First-principles data

Au3Zn (P4/mmm); PBEsol; electron-phonon resistivity at 300 K: 5.6 μΩ cm
TiNbSnC (P-6m2); PBEsol; electron-phonon resistivity at 300 K: 26.2 μΩ cm
GaSbAs2 (R-3m), on the lattice of GaAlAs2; r²SCAN; electron-phonon resistivity at 300 K: 6.1 μΩ cm
RuIr2Cu (P4/mmm); r²SCAN; electron-phonon resistivity at 300 K: 10.9 μΩ cm
L12 Pd3Au (Pm-3m); PBEsol; electron-phonon resistivity at 300 K: 6.2 μΩ cm
ZrWN (Imma), on the lattice of TiWN; PBEsol; electron-phonon resistivity at 300 K: 16.2 μΩ cm
CaNi3Zn2 (P6/mmm); PBEsol; electron-phonon resistivity at 300 K: 11.0 μΩ cm
Pt2CuZn (Cmmm); PBEsol; electron-phonon resistivity at 300 K: 4.2 μΩ cm
BaAgCu (P-6m2); PBEsol; electron-phonon resistivity at 300 K: 14.8 μΩ cm
HfZrAsP (P63mc); r²SCAN; electron-phonon resistivity at 300 K: 25.9 μΩ cm
Hf2W2N3 (Imm2); r²SCAN (remark: doubtful); electron-phonon resistivity at 300 K: 86.3 μΩ cm
Ti3Ru4Al (R-3m); r²SCAN; electron-phonon resistivity at 300 K: 15.4 μΩ cm
NiAgAl2 (Fm-3m); PBEsol; electron-phonon resistivity at 300 K: 7.4 μΩ cm
Rh3In (Pm-3m); r²SCAN; electron-phonon resistivity at 300 K: 22.4 μΩ cm
Zr2WIn (P4/mmm); r²SCAN; electron-phonon resistivity at 300 K: 34.7 μΩ cm
Mo2ZnC (P-6m2); r²SCAN; electron-phonon resistivity at 300 K: 37.9 μΩ cm